First-principles data

dimolybdenum carbide (space group P-3m1); revTPSS; mean atomic volume: 12.4 Å3/atom
TaRuCoPt (space group P2/m); DFT (PBEsol); mean atomic volume: 13.7 Å3/atom
BaGa (space group R-3m); HISS; mean atomic volume: 39.5 Å3/atom
HfZr3Se6Te2 (space group P3m1), (0001)-plane biaxial strain: -1.5%; r2SCAN+D3(BJ); mean atomic volume: 26.2 Å3/atom
C2HgN2Se2 (space group P21/c); HSE06+D3; mean atomic volume: 22.6 Å3/atom
Ca4BiTe2Br (space group I4/mmm); MACE-MPA-0 (machine-learned potential); mean atomic volume: 32.9 Å3/atom
BaPtZn3 (space group I4mm); r2SCAN meta-GGA; mean atomic volume: 21.3 Å3/atom
MgZr (space group P4/nmm); LAK (remark: doubtful: it relaxed to a cell whose proportions differ from the given one's by over 8%); mean atomic volume: 23.3 Å3/atom
In3P2Sb (space group P-4m2); HSE06 hybrid DFT; mean atomic volume: 28.6 Å3/atom
Hf2MoCu (space group P4/mmm); rev-vdW-DF2; mean atomic volume: 17.4 Å3/atom
PbAl2S4 (space group I422); PET-OMat-S (machine-learned potential); mean atomic volume: 23.7 Å3/atom
Na4H4TeS3 (space group Cm); MACE-MPA-0+D3(BJ) (machine-learned potential); mean atomic volume: 18.2 Å3/atom
Si5Sn (space group P3m1); PET-OMAD-S (machine-learned potential); mean atomic volume: 22.1 Å3/atom
Rh3Pt6ZnCd2 (space group C2/m); vdW-DF2; mean atomic volume: 17.2 Å3/atom
K3Ag3Sb2 (space group R-3m); DFT (PBEsol); mean atomic volume: 29.9 Å3/atom
HfPt2Zn (space group P4/mmm); HSEsol+SOC; mean atomic volume: 15.7 Å3/atom
Hg3ZnTe4 (space group R3m); HSE06 hybrid DFT; mean atomic volume: 33.7 Å3/atom
SnGe (space group P-3m1), under 1 GPa; vdW-DF3-opt1; mean atomic volume: 27.9 Å3/atom
Y2AsN (space group P4/mmm); DFT (PBEsol); mean atomic volume: 19.4 Å3/atom
ScAgTe2 (space group P-42_1m); HSE06 hybrid DFT; mean atomic volume: 26.8 Å3/atom
CdHgSTe (space group Pmm2), (001)-plane biaxial strain: +0.8%; GAM; mean atomic volume: 33.0 Å3/atom
MgTiZr2C (space group P4/mmm); SCAN; mean atomic volume: 17.9 Å3/atom
CaPt3Ga4 (space group P4/mmm); N12; mean atomic volume: 18.2 Å3/atom
ZnCdHg2Te4 (space group P-42m); r2SCAN meta-GGA; mean atomic volume: 33.6 Å3/atom